## Al₆Cd₂Te₁₁ (space group #5)
hybrid DFT (HSE06) results
calculated E_g: 2.40 eV

## ordered K₁.₅Na₀.₅HfTe₃ (space group #12)
hybrid DFT (HSE06) results
calculated minimum direct band gap: 2.01 eV
calculated E_g (with SOC): 1.45 eV

## La3NTe (space group Pnma)
r²SCAN+rVV10 results
crystal density: 6.98 g/cm³
E_compound − E_competing phases: 88 meV atom⁻¹
cohesive energy E_c: 5.31 eV atom⁻¹
electronic DOS g(E_F): 0.84 per eV per atom

## IrOs (space group #129), (102) face, slab: large
learned potential, on a structure that it relaxed and DFT didn't results
MLIP adsorption energy of N (MLIP-relaxed structure, no DFT relaxation): -0.85 eV
MLIP adsorption energy of O (MLIP-relaxed structure, no DFT relaxation): -0.02 eV
E_ads(N) − E_ads(O) from an MLIP (MLIP-relaxed structure, no DFT relaxation): -0.83 eV

## Al₂Ca₃Ge₃O₁₂ garnet
DFT (r2SCAN) results
average volume per atom: 11.1 Å³ per atom

## ThSi (thorium monosilicide) (space group #225)
r²SCAN+rVV10 results
calculated E_g: 0.00 eV

## Zr₈In₅N₁₁ (space group #164)
DFT (r2SCAN) results
formation energy: -1.35 eV atom⁻¹

## α-BBO
DFT (r2SCAN) results
E_ST (hole): 0.81 eV
single-particle level of the hole polaron measured from the VBM: 2.15 eV

## W₂Zn₃TeO₁₂ (space group #13), V_{O}× defect
hybrid DFT (HSE06) results
change in net magnetic moment per vacancy: 0.00 μB

## Pd2Pt5Bi (space group I4/mmm), (103) surface
r²SCAN+rVV10 results
surface formation energy: 1.79 J/m2

## Nb₂Zr₂C₃As (space group #166)
DFT (r2SCAN) results
crystal density: 7.27 g/cm³
E_compound − E_competing phases: 42 meV atom⁻¹
cohesive energy E_c: 7.12 eV atom⁻¹
electronic DOS g(E_F): 0.27 per eV per atom

## Gd₅Ba₂Sb₃Te₄ (space group #139)
DFT (r2SCAN) results
calculated E_g: 0.00 eV

## Mn₅SiB₂ (space group #140)
DFT (r2SCAN) results
formation energy: -0.35 eV atom⁻¹

## scheelite-type strontium chromate, (213) face, spin-restricted
DFT (r2SCAN) results
E_vac − E_VBM: 7.47 eV

## SnSc₂HgS₆ (space group #141), Agᵢ defect
r²SCAN+rVV10 results
volume occupied by a single inserted Ag atom: 9.4 Å3
Δμ_tot of the cell upon incorporation of a single Ag atom: 0.00 μB

## KHTe₂O₆F₂ (space group #1)
r²SCAN+rVV10 results
single-particle level of the hole polaron measured from the VBM: 2.16 eV
E_ST (hole): 1.08 eV